We ran DFT-r2SCAN on the antiperovskite Mg₃BiN(100) surface and found that its E_vac − E_VBM is 4.65 eV.

When the LaY₃Hf₂Ta₂N₁₀(100) surface (space group #38) is calculated with DFT-r2SCAN, the E_vac − E_VBM is 3.55 eV.

We ran r²SCAN+rVV10 on the (110) surface of magnesium mercury sulfide (Mg₂HgS₃) (space group #36) and found that its E_vac − E_VBM is 6.60 eV.

When the (100) surface of Sr3LaAsSe3 (space group I-43m) is calculated with r²SCAN+rVV10, the E_vac − E_VBM is 4.17 eV.

We ran r²SCAN+rVV10 on the (001) surface of rubidium thorium oxide (Rb₂ThO₃) (space group #71) and found that its E_vac − E_VBM is 1.30 eV.

When the (213̄1) surface of sodium molybdenum oxide (Na₂MoO₄) (space group #148) is calculated with DFT-r2SCAN, the E_vac − E_VBM is 6.54 eV.

We ran DFT-r2SCAN on the Li₈Ca₅MgSi₄N₁₂(101̄) surface (space group #12) and found that its E_vac − E_VBM is 3.42 eV.

We ran DFT-r2SCAN on the CoAlGeO₅(102̄) surface (space group #2) (spin polarization neglected) and found that its E_vac − E_VBM is 6.22 eV.

When the (11̄0) surface of gadolinium copper oxide (Gd₃CuO₆) (space group #2) is calculated with DFT-r2SCAN, the E_vac − E_VBM is 5.83 eV.

We ran r²SCAN+rVV10 on the (110) surface of rubidium cobalt selenide (Rb₅CoSe₄) (space group #36) and found that its E_vac − E_VBM is 2.95 eV.

We ran DFT-r2SCAN on the orthorhombic La₂TiO₅(210) surface and found that its E_vac − E_VBM is 6.09 eV.

When the (110) surface of Li2AgAs (space group Cmcm) is calculated with r²SCAN+rVV10, the E_vac − E_VBM is 3.74 eV.

We ran r²SCAN+rVV10 on the Sc₂TeSe₂(011) surface (space group #71) and found that its E_vac − E_VBM is 5.75 eV.

When the (01-12) surface of La2O3 (space group R-3c) is calculated with DFT-r2SCAN, the E_vac − E_VBM is 3.97 eV.

We ran DFT-r2SCAN on the (010) surface of hafnium vanadium oxide (HfV₂O₇) (space group #15) and found that its E_vac − E_VBM is 7.91 eV.

We ran DFT-r2SCAN on the Si₅O₄N₄(010) surface (space group #26) and found that its E_vac − E_VBM is 6.91 eV.

We ran DFT-r2SCAN on the (100) surface of TlPO3 (space group P21/c) and found that its E_vac − E_VBM is 6.75 eV.

When the Al₂SbO₅F(100) surface (space group #62) is calculated with DFT-r2SCAN, the E_vac − E_VBM is 7.47 eV.

When the (-131) surface of Sr4La5In5Ta2O24 (space group P-1) is calculated with DFT-r2SCAN, the E_vac − E_VBM is 5.70 eV.

We ran r²SCAN+rVV10 on the Y₃O₃SeCl(0001) surface (space group #166) and found that its E_vac − E_VBM is 6.53 eV.

When the (010) surface of strontium niobium oxide (Sr₂Nb₂O₇) (space group #63) is calculated with DFT-r2SCAN, the E_vac − E_VBM is 6.70 eV.

We ran r²SCAN+rVV10 on the (001) surface of InAlTe2 (space group C2/c) and found that its E_vac − E_VBM is 4.96 eV.

When the scheelite-type SrMoO₄(001) surface (space group #88) is calculated with DFT-r2SCAN, the E_vac − E_VBM is 7.41 eV.

When the ZrSi₂N₄(0001) surface (space group #164) is calculated with DFT-r2SCAN, the E_vac − E_VBM is 6.63 eV.

When the (110) surface of sodium indium telluride (NaInTe₂) (space group #140) is calculated with r²SCAN+rVV10, the E_vac − E_VBM is 4.29 eV.

When the CsGaS₂-mC16(010) surface is calculated with DFT-r2SCAN, the E_vac − E_VBM is 4.92 eV.

When the (100) surface of calcium gold arsenide (Ca₂AuAs) (space group #11) is calculated with DFT-r2SCAN, the E_vac − E_VBM is 3.44 eV.

When the (101) surface of sodium niobium sulfide (Na₃NbS₄) (space group #114) is calculated with r²SCAN+rVV10, the E_vac − E_VBM is 4.93 eV.

We ran DFT-r2SCAN on the NaSr₃Hf₂Ta₃N₁₀(101̄) surface (space group #5) and found that its E_vac − E_VBM is 3.37 eV.

We ran r²SCAN+rVV10 on the (001) surface of lithium indium hafnium sulfide (LiInHf₂S₆) (space group #141) and found that its E_vac − E_VBM is 6.25 eV.

We ran DFT-r2SCAN on the M-YTaO₄(010) surface (space group #15) and found that its E_vac − E_VBM is 7.88 eV.

When the (10-1) surface of P2O5 (space group C2/c) is calculated with DFT-r2SCAN, the E_vac − E_VBM is 8.61 eV.